DFT results

DFT (r2SCAN) gives WCo2Ni (I4/mmm) a unit-cell edge length a of 3.611 Å, a unit cell dimension c of 7.001 Å, a D_calc of 13.11 g/cm3, a mean nearest-neighbour (NN) spacing of 2.515 Å and an average distance from W to its 12 nearest neighbors of 2.528 Å. r²SCAN+SOC predicts that a neutral Ga-on-Ag antisite (site 1 of 3) in La2Ag4ZnGa3 (P-4m2) (30-atom supercell, referenced to the pure elements) (remark: doubtful: it includes the strain energy of another functional's geometry) has a formation enthalpy of -0.7 eV. PET-OMat-S (machine-learned potential) gives a (001)-oriented B31 NiSi surface (8.3-Å-thick slab) a specific surface energy of 1.8 J m⁻². DFT (PBEsol) gives MgY2In9 (P4/mmm) an electronic DOS in a window of about ±0.4 eV centered on the Fermi energy of 0.444 states/eV per atom. DFT (PBEsol) predicts that Mo substituting for Cd in Cd2GeAs4 (Pnma) (sublattice concentration 1/8) (remark: doubtful: the moment doesn't fit the electron count, so bands are partly filled on this k-mesh) has a cell spin magnetic moment of 0.886 Bohr magnetons and a maximum local spin moment of 0.428 Bohr magnetons. SOGGA predicts that a (100)-oriented film of Ta2Al3 (thickness ~9 Å, Ru replacing the outermost Al atoms) has a work function of 4.2 eV. DFT (PBEsol) gives a neutral Au vacancy (site 1 of 3) in CaAu6Zn6 (C2/m) (26-atom supercell, referenced to the pure elements) a formation enthalpy of 1.1 eV. BEEF-vdW predicts that Hf substituting for Sc (8-fold site) in Sc4Pt2PdAg (R-3m) (sublattice concentration 1/16) has an electronic DOS in a window of about ±0.4 eV centered on the Fermi energy of 0.779 states/eV per atom. hybrid DFT (HSE06) predicts that La2Pd3CuAl4 (P-4m2) has an electronic DOS in a window of about ±0.4 eV centered on the Fermi energy of 0.592 states/eV per atom. DFT (r2SCAN) predicts that a neutral Te-on-Sb antisite (next to 2 Se and 4 Te) in a sheet of Sb2SeTe2 (20-atom cell, from the pure elements) has a formation enthalpy of 1.1 eV. hybrid DFT (HSE06) predicts that Sc2CrReCSi2 (P1) has an electronic DOS in a window of about ±0.4 eV centered on the Fermi energy of 0.349 states/eV per atom. DFT (PBEsol) predicts that Zn substituting for Si in VSi2 (P3212) (sublattice concentration 1/18) has an electronic DOS in a window of about ±0.4 eV centered on the Fermi energy of 0.461 states/eV per atom.